Relaxed structures from a DFT study of these cases:
- (cyclopentadienyl)tris(dimethylamido)hafnium adsorbed on a full inhibitor layer of (dimethylamino)dimethyl(octyl)silane (bound by SiMe2(nOct)(NMe2) → SiC11H26N* + CH3*; 1.3 per nm²) on bare W(110)
- the reaction HfCp(NMe2)3 → C11H22HfN3* + H* (by C-H scission; HfCp(NMe2)3 = (cyclopentadienyl)tris(dimethylamido)hafnium) at a full inhibitor layer of (dimethylamino)dimethyl(octyl)silane (bound by SiMe2(nOct)(NMe2) → SiC11H26N* + CH3*; 1.3 per nm²) on bare W(110)
- the reaction HfCp(NMe2)3 → Hf(C5H5)(NMe2)2* + NMe2* (HfCp(NMe2)3 = (cyclopentadienyl)tris(dimethylamido)hafnium) at a full inhibitor layer of (dimethylamino)dimethyl(octyl)silane (bound by SiMe2(nOct)(NMe2) → SiC11H26N* + CH3*; 1.3 per nm²) on bare W(110)
- the reaction [C11H26NSi]* + HfCp(NMe2)3 → NMe2* + [C11H26NSi]Hf(C5H5)(NMe2)2* (HfCp(NMe2)3 = (cyclopentadienyl)tris(dimethylamido)hafnium) at a full inhibitor layer of (dimethylamino)dimethyl(octyl)silane (bound by SiMe2(nOct)(NMe2) → SiC11H26N* + CH3*; 1.3 per nm²) on bare W(110)
- (cyclopentadienyl)tris(dimethylamido)hafnium adsorbed on a full inhibitor layer of (dimethylamino)dimethyl(octyl)silane (bound by SiMe2(nOct)(NMe2) → SiC11H26N* + CH3*; 1.3 per nm²), less one molecule per cell, on bare W(110)
- the reaction HfCp(NMe2)3 → C11H22HfN3* + H* (by C-H scission; HfCp(NMe2)3 = (cyclopentadienyl)tris(dimethylamido)hafnium) at a full inhibitor layer of (dimethylamino)dimethyl(octyl)silane (bound by SiMe2(nOct)(NMe2) → SiC11H26N* + CH3*; 1.3 per nm²), less one molecule per cell, on bare W(110)

They can include metastable forms and reference structures, such as a clean host or a free molecule. Learned potentials proposed many of the starting structures, and made any amorphous part.

A slab (C23H52HfN4SiW84), relaxed in r2SCAN+rVV10 with the first 42 atoms held:
165
Lattice="12.9382 0 0 -5.9863 11.47 0 0 0 27.5" pbc="T T F"
W 3.862 0.273 6
W 11.586 0.819 6
W 6.373 1.365 6
W 1.159 1.912 6
W 8.883 2.458 6
W 3.669 3.004 6
W -1.545 3.55 6
W 6.179 4.096 6
W 0.965 4.643 6
W 8.69 5.189 6
W 3.476 5.735 6
W -1.738 6.281 6
W 5.986 6.827 6
W 0.772 7.374 6
W 8.497 7.92 6
W 3.283 8.466 6
W -1.931 9.012 6
W 5.793 9.558 6
W 0.579 10.104 6
W -4.635 10.651 6
W 3.09 11.197 6
W 0 0 8.235
W 7.724 0.546 8.235
W 2.51 1.092 8.235
W 10.235 1.639 8.235
W 5.021 2.185 8.235
W -0.193 2.731 8.235
W 7.531 3.277 8.235
W 2.317 3.823 8.235
W 10.042 4.37 8.235
W 4.828 4.916 8.235
W -0.386 5.462 8.235
W 7.338 6.008 8.235
W 2.124 6.554 8.235
W -3.09 7.101 8.235
W 4.635 7.647 8.235
W -0.579 8.193 8.235
W 7.145 8.739 8.235
W 1.931 9.285 8.235
W -3.283 9.832 8.235
W 4.441 10.378 8.235
W -0.772 10.924 8.235
W 3.66 3.015 10.447
W 3.866 0.279 10.485
W 11.58 0.821 10.464
W 6.375 1.362 10.483
W 1.157 1.904 10.471
W 8.883 2.456 10.485
W -1.528 3.564 10.479
W 6.174 4.091 10.477
W 0.964 4.645 10.471
W 8.668 5.181 10.455
W 3.482 5.745 10.47
W -1.747 6.271 10.481
W 5.986 6.834 10.461
W 0.758 7.356 10.487
W 8.506 7.921 10.477
W 3.277 8.473 10.468
W -1.925 9.005 10.465
W 5.795 9.56 10.475
W 0.586 10.122 10.488
W -4.63 10.649 10.474
W 3.099 11.2 10.464
W 2.516 1.115 12.617
W 10.278 1.629 12.614
W -0.164 2.739 12.622
W 2.32 3.831 12.602
W 4.819 4.948 12.594
W 7.344 6.008 12.618
W 2.142 6.552 12.615
W -3.103 7.126 12.622
W 4.639 7.66 12.642
W -0.599 8.2 12.63
W 7.11 8.69 12.637
W 1.964 9.276 12.624
W 4.462 10.369 12.625
W 6.962 11.424 12.649
W 7.742 0.59 12.734
W 5.031 2.199 12.706
W 7.568 3.309 12.738
W 10.071 4.357 12.669
W -3.306 9.83 12.672
W -0.823 10.893 12.732
W -0.374 5.476 12.816
H 0.253 9.505 13.717
C -4.215 11.306 14.336
C 5.837 0.609 14.371
H -5.282 11.262 14.691
C 7.292 0.677 14.827
C 5.257 1.94 14.822
C 6.378 2.898 14.847
H -3.763 10.369 14.762
H 2.229 0.664 14.916
C 7.63 2.122 14.852
Si -1.706 4.268 14.968
H 10.47 1.314 15.055
N -0.335 5.528 15.063
H 4.252 2.139 15.161
H -0.14 2.275 15.157
H 6.3 3.87 15.317
H -1.744 7.098 15.275
H 8.514 2.486 15.351
H 1.292 4.202 15.353
H -0.047 7.58 15.382
H 1.856 11.383 15.372
H 4.244 10.512 15.479
H 1.671 5.92 15.57
C 0.913 5.147 15.744
C -0.767 6.803 15.654
H 4.088 7.974 15.665
C -0.963 2.7 15.767
H 4.025 5.344 15.84
C 10.953 1.593 16.016
H 9.555 5.821 16.042
H 0.97 9.137 16.036
H 6.239 9.171 16.046
H 12.489 0.106 16.065
H -1.728 9.293 16.14
H 6.115 6.634 16.177
H 2.926 2.512 16.266
H 9.155 4.145 16.328
C 9.986 4.849 16.28
C 4.673 10.56 16.496
C 11.557 0.318 16.596
H 10.141 1.947 16.663
H -0.489 2.985 16.718
H -0.812 6.731 16.748
C 4.544 8.013 16.667
Hf 5.941 0.93 16.849
H 0.751 5.059 16.828
C 5.416 9.258 16.77
C 4.42 5.485 16.854
C 5.311 6.718 16.92
C 0.872 9.557 17.049
H 4.951 4.571 17.137
C -1.541 9.72 17.137
N -0.278 10.427 17.192
H 3.823 10.666 17.181
C 2.938 2.198 17.313
H -2.489 4.887 17.274
H 1.799 10.098 17.257
H 3.708 8.085 17.377
H -2.361 10.406 17.362
H 2.097 1.5 17.455
H 3.564 5.583 17.53
H 11.844 0.49 17.641
H 7.189 3.544 17.589
N 4.197 1.605 17.702
H 0.825 8.715 17.756
H 5.879 9.301 17.764
H 2.716 3.094 17.912
H 5.799 6.772 17.901
H -1.568 8.9 17.868
N 7.371 1.527 18.184
C 7.644 2.936 18.377
H 8.723 3.149 18.372
C 4.172 1.339 19.137
H 1.742 11.157 19.137
C 7.996 0.74 19.225
H 9.094 0.818 19.19
H 7.246 3.296 19.339
H 3.353 0.653 19.402
H 5.104 0.878 19.473
H 4.028 2.265 19.713
H 7.683 1.079 20.226

A slab (C23H52HfN4SiW84), relaxed in r2SCAN+rVV10 with the first 42 atoms held:
165
Lattice="12.9382 0 0 -5.9863 11.47 0 0 0 27.5" pbc="T T F"
W 3.862 0.273 6
W 11.586 0.819 6
W 6.373 1.365 6
W 1.159 1.912 6
W 8.883 2.458 6
W 3.669 3.004 6
W -1.545 3.55 6
W 6.179 4.096 6
W 0.965 4.643 6
W 8.69 5.189 6
W 3.476 5.735 6
W -1.738 6.281 6
W 5.986 6.827 6
W 0.772 7.374 6
W 8.497 7.92 6
W 3.283 8.466 6
W -1.931 9.012 6
W 5.793 9.558 6
W 0.579 10.104 6
W -4.635 10.651 6
W 3.09 11.197 6
W 0 0 8.235
W 7.724 0.546 8.235
W 2.51 1.092 8.235
W 10.235 1.639 8.235
W 5.021 2.185 8.235
W -0.193 2.731 8.235
W 7.531 3.277 8.235
W 2.317 3.823 8.235
W 10.042 4.37 8.235
W 4.828 4.916 8.235
W -0.386 5.462 8.235
W 7.338 6.008 8.235
W 2.124 6.554 8.235
W -3.09 7.101 8.235
W 4.635 7.647 8.235
W -0.579 8.193 8.235
W 7.145 8.739 8.235
W 1.931 9.285 8.235
W -3.283 9.832 8.235
W 4.441 10.378 8.235
W -0.772 10.924 8.235
W 3.864 0.283 10.487
W 11.582 0.827 10.471
W 6.373 1.363 10.481
W 1.154 1.908 10.475
W 8.885 2.456 10.479
W 3.662 3.012 10.452
W -1.529 3.566 10.488
W 6.174 4.086 10.48
W 0.961 4.642 10.476
W 8.676 5.179 10.464
W 3.483 5.744 10.47
W -1.747 6.275 10.478
W 5.989 6.83 10.461
W 0.762 7.36 10.482
W 8.505 7.919 10.475
W 3.28 8.47 10.468
W -1.927 9.006 10.459
W 5.795 9.559 10.473
W 0.585 10.121 10.483
W -4.631 10.651 10.471
W 3.1 11.197 10.458
W 2.512 1.126 12.619
W 10.271 1.636 12.609
W 2.329 3.831 12.6
W 4.824 4.944 12.594
W 7.344 6.004 12.624
W 2.146 6.556 12.617
W -3.097 7.132 12.619
W 4.643 7.657 12.645
W -0.594 8.212 12.624
W 7.11 8.685 12.633
W 1.97 9.269 12.626
W 4.466 10.369 12.621
W 6.951 11.422 12.64
W 7.753 0.577 12.705
W -0.165 2.748 12.684
W 7.551 3.296 12.722
W 10.048 4.361 12.67
W -3.313 9.834 12.663
W -0.828 10.891 12.717
W 5.019 2.186 12.759
W -0.377 5.502 12.788
H 0.273 9.492 13.719
C -4.257 11.319 14.316
C 5.836 0.549 14.424
H -3.807 10.372 14.715
H -5.313 11.284 14.704
C 7.31 0.596 14.795
C 7.69 2.009 14.797
C 6.456 2.822 14.811
Si -1.418 4.114 14.845
H 2.225 0.664 14.891
C 5.302 1.903 14.853
H 0.354 2.215 14.892
N -0.298 5.607 15.047
H 1.911 11.251 15.196
H 8.596 2.352 15.276
H 6.426 3.777 15.32
H 1.535 4.571 15.285
H -1.943 6.918 15.295
H 4.395 2.073 15.428
H 1.642 6.333 15.435
H -0.344 7.679 15.432
H 11.438 0.811 15.521
C -0.395 2.665 15.583
C 1.023 5.454 15.669
H 7.106 5.961 15.682
C -0.929 6.779 15.67
H 5.21 7.539 15.796
H 7.753 7.568 15.936
H 9.601 5.284 15.997
H -2.071 9.387 15.978
H 5.401 10.006 16.137
C 10.23 4.422 16.211
C 11.8 1.518 16.279
H 0.244 3.167 16.323
H 9.573 3.564 16.345
C 7.137 6.791 16.398
H 7.089 9.697 16.46
H 2.961 9.425 16.598
Hf 5.828 0.167 16.745
C 5.739 7.291 16.728
H -3.614 9.838 16.722
H 0.734 0.59 16.798
H 10.915 1.885 16.811
H 0.933 5.38 16.763
H -0.96 6.668 16.762
C -2.54 9.707 16.915
C 6.113 9.814 16.949
H 2.934 11.179 16.873
H -2.182 4.585 17.16
H 5.168 6.479 17.192
C -0.222 0.816 17.286
H 7.652 6.439 17.298
C 2.573 10.22 17.255
N 1.126 10.176 17.36
N -1.94 10.929 17.414
H 4.579 2.858 17.463
H 1.119 8.068 17.524
C 5.738 8.511 17.649
H -2.453 8.884 17.643
H 6.056 3.808 17.69
C 6.18 11.003 17.905
N 6.285 1.719 17.969
C 0.74 8.957 18.049
H 0.014 1.531 18.083
C 5.496 2.932 18.053
H 4.749 8.626 18.102
H -0.343 8.873 18.123
H 3.033 10.08 18.243
H 5.186 11.194 18.328
H 2.296 0.115 18.406
H 8.12 2.659 18.439
H 6.433 8.337 18.481
C -2.628 11.39 18.607
H 8.06 0.913 18.757
C 7.478 1.834 18.785
H 6.819 10.726 18.753
H 3.811 0.838 18.986
H 5.202 3.14 19.092
H 1.154 8.931 19.068
H -2.581 10.636 19.407
H 7.224 2.04 19.835
